DFT results

r2SCAN gives Ni5Cu2Zn5 (C2/m, No. 12) a resistivity times mean free path along worst axis of 15.4 ×10⁻¹⁶ Ω m².
r2SCAN predicts that EuYIn2 (P4/mmm, No. 123) has a resistivity times mean free path along worst axis of 24.9 ×10⁻¹⁶ Ω m².
r2SCAN gives Au5In3 (Cmcm) a resistivity times mean free path along worst axis of 16.8 ×10⁻¹⁶ Ω m².
r2SCAN gives Ag3Zn2 (C2/m, No. 12) a resistivity times mean free path along worst axis of 11.2 ×10⁻¹⁶ Ω m².
r2SCAN predicts that Ca2Zn6Sn (P-3m1, No. 164) has a resistivity times mean free path along worst axis of 17.5 ×10⁻¹⁶ Ω m².
r2SCAN predicts that CaPd3Al5 (Cmcm) has a resistivity times mean free path along worst axis of 33.1 ×10⁻¹⁶ Ω m².
r2SCAN predicts that Cu8AgAl4 (Pmm2, No. 25) has a resistivity times mean free path along worst axis of 25.2 ×10⁻¹⁶ Ω m².
r2SCAN predicts that La3IrAu (P-1) has a resistivity times mean free path along worst axis of 35.7 ×10⁻¹⁶ Ω m².
r2SCAN predicts that Sr3Zn4Sn4 (Immm, No. 71) has a resistivity times mean free path along worst axis of 235 ×10⁻¹⁶ Ω m².
r2SCAN predicts that Ba3Cu2Ga4 (P-6m2, No. 187) has a resistivity times mean free path along worst axis of 74.2 ×10⁻¹⁶ Ω m² and a spin polarisation of current of -6 %.
r2SCAN gives Ti2In (Cmcm, No. 63) a resistivity times mean free path along worst axis of 46.5 ×10⁻¹⁶ Ω m².
r2SCAN gives Hf2ZrRu3 (P4/mmm) a resistivity times mean free path along worst axis of 21.7 ×10⁻¹⁶ Ω m².
r2SCAN+rVV10 gives Sr6IrAu (C2/m) a resistivity times mean free path along worst axis of 37.6 ×10⁻¹⁶ Ω m².
r2SCAN+U predicts that BaNdMn2O6 (P4/mmm, No. 123) has a resistivity times mean free path along worst axis of 30.8 ×10⁻¹⁶ Ω m² and a spin polarisation of current of 100 %.
r2SCAN predicts that Ba3RhN3 (P63/m, No. 176) has a resistivity times mean free path along worst axis of 392 ×10⁻¹⁶ Ω m² and a spin polarisation of current of 36 %.
r2SCAN predicts that Ba2CaAu4Ga3 (P-4m2, No. 115) has a resistivity times mean free path along worst axis of 39.7 ×10⁻¹⁶ Ω m².
r2SCAN gives SrIr2GeSi (P4/nmm, No. 129) a resistivity times mean free path along worst axis of 76.3 ×10⁻¹⁶ Ω m².
r2SCAN predicts that Y3Ni2Ag (P4/mmm) has a resistivity times mean free path along worst axis of 13.8 ×10⁻¹⁶ Ω m².
r2SCAN gives NiAuF (Cmc21, No. 36) a resistivity times mean free path along worst axis of 111 ×10⁻¹⁶ Ω m².
r2SCAN predicts that Ca2Ir4GeAs3 (P-4m2, No. 115) has a resistivity times mean free path along worst axis of 72.2 ×10⁻¹⁶ Ω m².
r2SCAN gives MgPt5Ga (P4/mmm) a resistivity times mean free path along worst axis of 9.39 ×10⁻¹⁶ Ω m².
r2SCAN gives Zr2NbGa (P4/mmm, No. 123) a resistivity times mean free path along worst axis of 19.3 ×10⁻¹⁶ Ω m².
r2SCAN gives Ti9InGa2 (P4/mmm, No. 123) a resistivity times mean free path along worst axis of 19.9 ×10⁻¹⁶ Ω m².
r2SCAN gives CrRh4CuGa2 (P4/mmm, No. 123) a resistivity times mean free path along worst axis of 22.1 ×10⁻¹⁶ Ω m².